Relaxed structures from a DFT study of Be on Al's site at the threading edge (a-type) dislocation in AlN (P63mc)

They can include metastable forms and reference structures, such as a clean host or a free molecule. Learned potentials proposed many of the starting structures, and made any amorphous part.

The defect in the dipole's cell (Al339BeN340, net moment 1 μB), relaxed in r2SCAN:
680
Lattice="26.4386 0 -0.0002 1.6211 26.9622 -0.0001 0 0 9.9566" pbc="T T T"
Be 19.686 22.201 0.049
N 19.821 22.084 1.733
N 9.005 9.056 1.821
N 22.244 16.199 1.838
N 23.634 18.915 1.822
N 22.146 0.127 1.899
N 18.879 0.183 1.902
N 25.444 0.221 1.898
N 2.335 0.396 1.896
N 15.554 0.385 1.897
N 5.659 0.577 1.897
N 12.235 0.586 1.898
N 8.95 0.667 1.899
N 20.541 2.811 1.895
N 23.771 2.806 1.895
N 0.603 2.903 1.896
N 17.296 2.908 1.898
N 3.92 3.074 1.897
N 13.99 3.097 1.898
N 7.282 3.291 1.9
N 10.634 3.312 1.901
N 18.993 5.523 1.893
N 22.169 5.467 1.891
N 25.353 5.494 1.892
N 2.138 5.612 1.896
N 15.787 5.657 1.899
N 5.431 5.828 1.903
N 12.5 5.884 1.907
N 8.987 6.244 1.931
N 20.662 8.188 1.883
N 23.724 8.163 1.882
N 26.78 8.24 1.882
N 17.626 8.307 1.885
N 3.348 8.422 1.879
N 14.648 8.501 1.881
N 6.235 8.711 1.857
N 11.784 8.779 1.856
N 22.209 10.872 1.874
N 25.198 10.902 1.873
N 19.235 10.979 1.877
N 1.71 11.075 1.875
N 16.308 11.19 1.881
N 4.615 11.333 1.871
N 13.403 11.409 1.872
N 7.506 11.602 1.857
N 10.501 11.627 1.857
N 20.752 13.627 1.867
N 23.703 13.557 1.862
N 26.627 13.724 1.869
N 17.861 13.892 1.881
N 3.089 13.984 1.875
N 14.936 14.078 1.877
N 6.011 14.212 1.87
N 9.005 14.302 1.869
N 12.003 14.253 1.871
N 25.131 16.341 1.855
N 1.564 16.64 1.874
N 19.419 16.601 1.883
N 16.471 16.759 1.878
N 4.499 16.852 1.875
N 13.516 16.908 1.878
N 7.493 16.968 1.875
N 10.513 16.985 1.876
N 21.074 19.334 1.88
N 26.39 19.281 1.87
N 18.083 19.416 1.872
N 2.895 19.484 1.877
N 5.92 19.613 1.88
N 15.095 19.56 1.882
N 8.986 19.669 1.881
N 12.054 19.65 1.881
N 24.059 21.749 1.9
N 27.382 22.014 1.891
N 4.173 22.19 1.889
N 16.823 22.16 1.882
N 7.365 22.298 1.888
N 10.533 22.329 1.888
N 13.685 22.28 1.887
N 22.114 24.387 1.907
N 25.476 24.485 1.903
N 18.717 24.644 1.892
N 2.387 24.69 1.896
N 5.684 24.861 1.893
N 15.414 24.852 1.895
N 8.939 24.963 1.893
N 12.17 24.961 1.894
Al 22.238 17.916 2.447
Al 18.328 21.174 2.442
Al 20.365 23.733 2.446
Al 22.152 1.942 2.474
Al 18.904 2.001 2.474
Al 25.423 2.023 2.475
Al 2.293 2.188 2.475
Al 15.606 2.186 2.474
Al 5.63 2.378 2.476
Al 12.277 2.391 2.475
Al 8.959 2.48 2.475
Al 20.569 4.613 2.476
Al 23.765 4.607 2.476
Al 0.549 4.697 2.477
Al 17.363 4.711 2.477
Al 3.822 4.861 2.48
Al 14.101 4.891 2.48
Al 7.171 5.075 2.504
Al 10.735 5.108 2.496
Al 19.106 7.321 2.48
Al 22.185 7.264 2.479
Al 25.276 7.29 2.479
Al 1.912 7.403 2.482
Al 16.061 7.453 2.483
Al 4.92 7.595 2.484
Al 13.083 7.649 2.484
Al 7.765 7.904 2.487
Al 10.277 7.953 2.496
Al 20.693 9.98 2.479
Al 23.712 9.952 2.477
Al 26.723 10.032 2.478
Al 17.708 10.106 2.48
Al 3.246 10.219 2.477
Al 14.776 10.305 2.478
Al 6.15 10.49 2.473
Al 11.879 10.551 2.475
Al 9.01 10.754 2.472
Al 22.211 12.65 2.474
Al 25.206 12.679 2.474
Al 19.239 12.768 2.478
Al 1.711 12.867 2.475
Al 16.336 12.996 2.477
Al 4.618 13.122 2.474
Al 13.418 13.196 2.476
Al 7.529 13.353 2.477
Al 10.493 13.377 2.478
Al 23.721 15.313 2.47
Al 20.734 15.395 2.475
Al 26.645 15.503 2.472
Al 17.884 15.702 2.475
Al 3.095 15.778 2.475
Al 14.951 15.87 2.477
Al 6.025 15.986 2.477
Al 11.996 16.026 2.478
Al 9.007 16.072 2.477
Al 25.103 18.1 2.464
Al 1.489 18.434 2.474
Al 19.523 18.431 2.47
Al 16.55 18.547 2.476
Al 4.443 18.636 2.475
Al 7.467 18.748 2.475
Al 13.551 18.692 2.476
Al 10.515 18.765 2.476
Al 22.755 20.434 2.458
Al 25.854 21.015 2.458
Al 2.62 21.254 2.467
Al 15.22 21.344 2.469
Al 5.801 21.394 2.471
Al 12.096 21.436 2.473
Al 8.957 21.454 2.473
Al 23.838 23.56 2.467
Al 27.211 23.794 2.469
Al 17.005 23.936 2.466
Al 4.078 23.973 2.471
Al 7.333 24.087 2.472
Al 10.552 24.12 2.472
Al 13.763 24.069 2.471
Al 22.13 26.237 2.469
Al 25.435 26.297 2.472
Al 18.793 26.447 2.469
Al 2.33 26.479 2.473
Al 15.472 26.645 2.472
Al 5.652 26.653 2.473
Al 8.94 26.761 2.473
Al 12.196 26.76 2.473
N 7.732 7.823 4.343
N 10.306 7.852 4.345
N 9.014 10.724 4.33
N 23.731 15.284 4.342
N 22.234 17.854 4.305
N 25.094 18.086 4.332
N 18.387 21.19 4.348
N 18.902 2.023 4.386
N 22.153 1.961 4.386
N 25.425 2.048 4.385
N 2.296 2.217 4.385
N 15.604 2.215 4.386
N 5.637 2.406 4.39
N 12.275 2.416 4.391
N 8.96 2.503 4.391
N 20.57 4.625 4.381
N 23.765 4.62 4.38
N 0.547 4.715 4.381
N 17.366 4.724 4.383
N 3.819 4.884 4.385
N 14.106 4.91 4.387
N 7.195 5.113 4.393
N 10.728 5.135 4.394
N 19.111 7.317 4.373
N 22.186 7.264 4.372
N 25.273 7.29 4.371
N 1.9 7.398 4.369
N 16.077 7.44 4.371
N 4.891 7.573 4.363
N 13.117 7.621 4.364
N 23.714 9.944 4.366
N 20.69 9.968 4.367
N 26.73 10.018 4.365
N 17.702 10.086 4.368
N 3.253 10.2 4.365
N 14.773 10.281 4.368
N 6.156 10.463 4.355
N 11.876 10.52 4.355
N 22.208 12.633 4.359
N 19.221 12.742 4.363
N 25.219 12.661 4.358
N 1.728 12.847 4.363
N 16.322 12.971 4.368
N 4.634 13.101 4.362
N 13.406 13.174 4.364
N 7.54 13.333 4.352
N 10.488 13.357 4.353
N 20.714 15.36 4.352
N 26.657 15.487 4.355
N 17.87 15.672 4.368
N 3.108 15.757 4.364
N 14.942 15.853 4.369
N 6.035 15.971 4.362
N 11.99 16.012 4.364
N 9.009 16.06 4.361
N 1.482 18.416 4.363
N 19.516 18.382 4.365
N 16.561 18.541 4.373
N 4.441 18.627 4.369
N 7.467 18.744 4.369
N 13.553 18.685 4.371
N 10.515 18.761 4.37
N 22.663 20.519 4.377
N 25.822 21.024 4.389
N 2.606 21.261 4.383
N 15.24 21.347 4.378
N 5.796 21.402 4.379
N 12.102 21.441 4.377
N 8.958 21.461 4.377
N 23.825 23.584 4.398
N 20.353 23.739 4.355
N 27.205 23.818 4.387
N 4.076 23.996 4.384
N 17.02 23.957 4.385
N 7.335 24.105 4.382
N 10.554 24.135 4.381
N 13.769 24.084 4.382
N 22.123 26.255 4.394
N 25.436 26.324 4.39
N 2.332 26.51 4.386
N 18.792 26.483 4.381
N 5.656 26.682 4.386
N 15.473 26.67 4.386
N 8.943 26.784 4.386
N 12.197 26.781 4.386
Al 5.422 5.838 4.941
Al 12.515 5.891 4.938
Al 8.995 6.301 4.863
Al 9.008 8.997 4.942
Al 23.588 18.901 4.949
Al 18.879 0.219 4.963
Al 22.149 0.153 4.964
Al 25.449 0.251 4.963
Al 2.338 0.427 4.963
Al 15.547 0.422 4.964
Al 5.662 0.603 4.962
Al 12.233 0.608 4.962
Al 8.951 0.686 4.96
Al 20.543 2.831 4.963
Al 23.774 2.827 4.962
Al 0.605 2.929 4.961
Al 17.295 2.933 4.961
Al 3.921 3.102 4.96
Al 13.989 3.123 4.959
Al 7.283 3.32 4.954
Al 10.634 3.335 4.954
Al 18.998 5.532 4.961
Al 22.171 5.477 4.962
Al 25.351 5.507 4.961
Al 2.131 5.625 4.957
Al 15.798 5.666 4.956
Al 20.663 8.184 4.965
Al 23.724 8.162 4.965
Al 26.779 8.236 4.965
Al 17.629 8.297 4.966
Al 3.344 8.41 4.964
Al 14.655 8.483 4.965
Al 6.239 8.679 4.955
Al 11.78 8.74 4.957
Al 22.208 10.861 4.967
Al 25.205 10.89 4.966
Al 19.226 10.962 4.967
Al 1.721 11.059 4.965
Al 16.298 11.167 4.965
Al 4.629 11.31 4.962
Al 13.393 11.384 4.965
Al 7.52 11.573 4.961
Al 10.493 11.598 4.962
Al 23.71 13.537 4.966
Al 20.739 13.602 4.968
Al 26.641 13.708 4.964
Al 17.846 13.863 4.964
Al 3.107 13.962 4.963
Al 14.924 14.057 4.967
Al 6.027 14.191 4.964
Al 11.992 14.233 4.966
Al 9.007 14.286 4.963
Al 22.243 16.166 4.959
Al 25.131 16.327 4.961
Al 1.573 16.619 4.963
Al 19.405 16.552 4.963
Al 16.467 16.74 4.971
Al 4.508 16.835 4.967
Al 13.51 16.893 4.969
Al 7.496 16.957 4.966
Al 10.511 16.975 4.967
Al 21.109 19.139 4.996
Al 26.362 19.258 4.968
Al 18.112 19.404 4.987
Al 2.88 19.472 4.97
Al 15.103 19.549 4.972
Al 5.915 19.608 4.968
Al 12.056 19.646 4.968
Al 8.984 19.667 4.967
Al 24.039 21.758 4.965
Al 27.368 22.026 4.965
Al 4.167 22.203 4.966
Al 16.843 22.166 4.977
Al 7.364 22.309 4.965
Al 10.536 22.337 4.966
Al 13.694 22.286 4.968
Al 22.116 24.424 4.976
Al 25.478 24.514 4.965
Al 2.386 24.717 4.965
Al 18.704 24.709 4.975
Al 5.685 24.884 4.964
Al 15.415 24.872 4.966
Al 8.941 24.98 4.963
Al 12.171 24.976 4.964
Al 19.844 22.111 5.063
N 6.235 8.711 6.835
N 11.784 8.78 6.834
N 9.005 9.056 6.799
N 4.615 11.333 6.85
N 7.506 11.602 6.836
N 10.501 11.627 6.836
N 20.751 13.623 6.846
N 23.705 13.551 6.84
N 26.627 13.724 6.848
N 6.012 14.212 6.848
N 9.005 14.302 6.847
N 12.003 14.253 6.85
N 22.251 16.185 6.815
N 25.131 16.343 6.834
N 23.635 18.927 6.804
N 26.394 19.283 6.847
N 19.994 21.98 6.821
N 22.143 0.126 6.881
N 18.879 0.192 6.879
N 25.444 0.22 6.877
N 2.335 0.395 6.875
N 15.552 0.393 6.876
N 5.659 0.577 6.875
N 12.235 0.586 6.876
N 8.95 0.667 6.877
N 20.541 2.813 6.874
N 23.77 2.806 6.874
N 0.602 2.903 6.874
N 17.296 2.911 6.876
N 3.92 3.074 6.875
N 13.989 3.1 6.877
N 7.282 3.29 6.878
N 10.633 3.312 6.879
N 18.993 5.523 6.872
N 22.169 5.467 6.869
N 25.353 5.494 6.87
N 2.138 5.612 6.874
N 15.787 5.657 6.877
N 5.431 5.828 6.882
N 12.499 5.885 6.885
N 8.986 6.244 6.909
N 20.662 8.188 6.862
N 23.724 8.163 6.861
N 26.78 8.239 6.86
N 17.626 8.306 6.863
N 3.348 8.422 6.858
N 14.648 8.501 6.86
N 22.21 10.871 6.852
N 25.199 10.9 6.851
N 19.234 10.978 6.856
N 1.71 11.075 6.854
N 16.307 11.189 6.859
N 13.403 11.409 6.851
N 17.859 13.888 6.86
N 3.089 13.984 6.853
N 14.937 14.08 6.856
N 1.565 16.64 6.853
N 19.412 16.584 6.861
N 16.473 16.762 6.859
N 4.5 16.852 6.853
N 13.517 16.909 6.856
N 7.493 16.968 6.853
N 10.513 16.985 6.854
N 21.083 19.225 6.863
N 18.1 19.428 6.864
N 2.896 19.484 6.855
N 5.921 19.613 6.858
N 12.056 19.65 6.86
N 15.101 19.56 6.86
N 8.987 19.669 6.859
N 24.049 21.748 6.881
N 27.378 22.013 6.87
N 4.172 22.19 6.867
N 16.857 22.151 6.868
N 7.366 22.298 6.866
N 10.536 22.329 6.866
N 13.695 22.278 6.867
N 22.104 24.388 6.898
N 25.473 24.484 6.883
N 2.386 24.689 6.874
N 18.717 24.665 6.877
N 5.684 24.861 6.872
N 15.417 24.85 6.871
N 8.94 24.962 6.872
N 12.171 24.959 6.872
Al 23.726 15.306 7.448
Al 26.646 15.505 7.45
Al 22.257 17.896 7.44
Al 25.103 18.106 7.44
Al 22.69 20.445 7.426
Al 25.843 21.013 7.436
Al 2.617 21.254 7.445
Al 15.243 21.345 7.449
Al 5.801 21.394 7.449
Al 27.208 23.793 7.449
Al 17.017 23.937 7.445
Al 4.077 23.973 7.449
Al 13.767 24.069 7.45
Al 22.15 1.94 7.453
Al 18.904 2.003 7.453
Al 25.422 2.022 7.453
Al 2.293 2.187 7.454
Al 15.605 2.189 7.454
Al 5.63 2.377 7.454
Al 12.278 2.391 7.454
Al 8.959 2.48 7.454
Al 20.569 4.614 7.455
Al 23.764 4.606 7.455
Al 0.549 4.697 7.456
Al 17.363 4.712 7.456
Al 3.822 4.861 7.458
Al 14.1 4.892 7.458
Al 7.171 5.075 7.482
Al 10.735 5.108 7.474
Al 19.106 7.322 7.459
Al 22.186 7.264 7.457
Al 25.276 7.29 7.458
Al 1.912 7.403 7.46
Al 16.061 7.453 7.461
Al 4.92 7.595 7.462
Al 13.083 7.65 7.463
Al 7.765 7.904 7.466
Al 10.278 7.953 7.474
Al 20.693 9.979 7.457
Al 23.713 9.951 7.456
Al 26.724 10.031 7.457
Al 17.708 10.105 7.459
Al 3.246 10.219 7.455
Al 14.776 10.305 7.457
Al 6.15 10.49 7.451
Al 11.879 10.552 7.453
Al 9.01 10.754 7.451
Al 22.211 12.648 7.453
Al 25.208 12.677 7.453
Al 19.238 12.766 7.457
Al 1.711 12.867 7.453
Al 16.335 12.995 7.456
Al 4.618 13.122 7.453
Al 13.418 13.197 7.455
Al 7.529 13.353 7.455
Al 10.493 13.377 7.456
Al 20.735 15.391 7.454
Al 17.881 15.697 7.457
Al 3.095 15.778 7.453
Al 14.952 15.873 7.456
Al 6.026 15.986 7.455
Al 11.997 16.027 7.456
Al 9.008 16.072 7.456
Al 1.49 18.435 7.453
Al 19.527 18.411 7.459
Al 4.444 18.636 7.454
Al 16.562 18.558 7.458
Al 7.468 18.748 7.454
Al 13.556 18.694 7.455
Al 10.517 18.766 7.454
Al 18.432 21.205 7.468
Al 12.102 21.436 7.451
Al 8.959 21.454 7.451
Al 23.825 23.557 7.452
Al 20.335 23.652 7.485
Al 7.334 24.087 7.45
Al 10.553 24.119 7.451
Al 22.118 26.23 7.454
Al 25.432 26.296 7.451
Al 18.793 26.448 7.453
Al 2.329 26.479 7.452
Al 15.474 26.644 7.451
Al 5.652 26.653 7.451
Al 8.94 26.761 7.451
Al 12.196 26.759 7.451
N 25.273 7.29 9.35
N 1.9 7.397 9.347
N 16.077 7.44 9.35
N 4.891 7.573 9.341
N 13.117 7.621 9.343
N 7.732 7.823 9.321
N 10.307 7.852 9.323
N 23.714 9.943 9.344
N 20.69 9.968 9.345
N 26.73 10.018 9.343
N 17.702 10.087 9.347
N 3.253 10.2 9.343
N 14.773 10.282 9.346
N 6.156 10.463 9.333
N 11.877 10.521 9.333
N 9.014 10.724 9.308
N 22.207 12.634 9.338
N 19.222 12.743 9.342
N 25.219 12.661 9.337
N 1.728 12.847 9.341
N 16.324 12.973 9.348
N 4.635 13.1 9.34
N 13.407 13.175 9.342
N 7.54 13.333 9.331
N 10.489 13.357 9.331
N 23.729 15.285 9.322
N 20.713 15.362 9.331
N 26.658 15.485 9.334
N 17.875 15.678 9.35
N 3.108 15.757 9.342
N 14.945 15.856 9.347
N 6.035 15.971 9.34
N 11.992 16.013 9.342
N 9.009 16.06 9.34
N 22.225 17.859 9.303
N 25.099 18.082 9.309
N 1.484 18.415 9.342
N 4.442 18.627 9.347
N 7.467 18.744 9.348
N 10.516 18.762 9.348
N 18.901 2.019 9.366
N 22.15 1.955 9.366
N 25.424 2.046 9.363
N 2.296 2.217 9.364
N 15.604 2.212 9.366
N 5.637 2.406 9.368
N 12.275 2.417 9.369
N 8.96 2.503 9.369
N 20.57 4.623 9.36
N 23.764 4.618 9.359
N 0.547 4.715 9.359
N 17.366 4.723 9.362
N 3.819 4.884 9.364
N 14.106 4.909 9.366
N 7.195 5.114 9.371
N 10.728 5.135 9.373
N 19.111 7.316 9.351
N 22.186 7.263 9.351
N 19.525 18.399 9.353
N 16.569 18.551 9.353
N 13.555 18.686 9.35
N 22.682 20.5 9.35
N 25.825 21.022 9.368
N 18.42 21.24 9.37
N 2.607 21.261 9.361
N 15.241 21.349 9.356
N 5.796 21.402 9.357
N 12.102 21.441 9.355
N 8.958 21.461 9.355
N 23.818 23.575 9.379
N 20.301 23.675 9.392
N 27.204 23.818 9.366
N 4.076 23.996 9.362
N 17.008 23.966 9.362
N 7.334 24.105 9.36
N 10.554 24.135 9.36
N 13.766 24.086 9.361
N 22.112 26.24 9.376
N 25.433 26.321 9.368
N 2.331 26.51 9.364
N 18.79 26.475 9.367
N 5.656 26.682 9.364
N 15.47 26.672 9.365
N 8.943 26.784 9.364
N 12.196 26.781 9.364
Al 8.995 6.301 9.841
Al 22.141 0.142 9.938
Al 18.874 0.21 9.938
Al 25.447 0.249 9.94
Al 2.338 0.426 9.941
Al 15.549 0.415 9.939
Al 5.661 0.603 9.94
Al 12.233 0.609 9.939
Al 8.95 0.686 9.938
Al 20.541 2.828 9.941
Al 23.772 2.825 9.94
Al 0.604 2.928 9.939
Al 17.295 2.93 9.939
Al 3.92 3.102 9.938
Al 13.99 3.122 9.937
Al 7.283 3.32 9.932
Al 10.634 3.335 9.932
Al 18.998 5.531 9.939
Al 22.17 5.476 9.941
Al 25.351 5.506 9.939
Al 2.13 5.625 9.935
Al 15.798 5.665 9.935
Al 5.421 5.838 9.919
Al 12.516 5.891 9.917
Al 20.662 8.184 9.944
Al 23.723 8.162 9.943
Al 26.779 8.235 9.943
Al 17.629 8.297 9.944
Al 3.344 8.41 9.943
Al 14.656 8.483 9.943
Al 6.239 8.679 9.934
Al 11.78 8.741 9.935
Al 9.008 8.997 9.921
Al 22.208 10.861 9.945
Al 25.205 10.89 9.944
Al 19.226 10.963 9.946
Al 1.721 11.059 9.943
Al 16.299 11.169 9.943
Al 4.629 11.31 9.941
Al 13.393 11.385 9.943
Al 7.52 11.573 9.939
Al 10.493 11.598 9.94
Al 23.709 13.538 9.944
Al 20.739 13.605 9.945
Al 26.641 13.707 9.942
Al 17.848 13.868 9.942
Al 3.107 13.962 9.941
Al 14.925 14.059 9.945
Al 6.028 14.191 9.942
Al 11.992 14.234 9.944
Al 9.008 14.286 9.942
Al 22.241 16.169 9.938
Al 25.132 16.325 9.938
Al 1.573 16.618 9.941
Al 19.412 16.57 9.938
Al 16.472 16.749 9.946
Al 4.508 16.835 9.945
Al 13.512 16.894 9.947
Al 7.497 16.957 9.944
Al 10.512 16.975 9.945
Al 23.591 18.897 9.915
Al 21.121 19.222 9.932
Al 26.362 19.257 9.944
Al 18.126 19.446 9.943
Al 2.881 19.472 9.948
Al 5.916 19.609 9.946
Al 12.057 19.646 9.946
Al 15.108 19.553 9.947
Al 8.985 19.667 9.945
Al 24.034 21.747 9.928
Al 27.368 22.026 9.941
Al 4.167 22.203 9.944
Al 16.859 22.169 9.933
Al 7.364 22.309 9.944
Al 10.536 22.337 9.943
Al 13.696 22.286 9.942
Al 22.071 24.385 9.933
Al 25.47 24.51 9.94
Al 2.385 24.717 9.942
Al 18.717 24.675 9.928
Al 5.685 24.884 9.942
Al 15.415 24.871 9.941
Al 8.941 24.98 9.942
Al 12.171 24.976 9.941
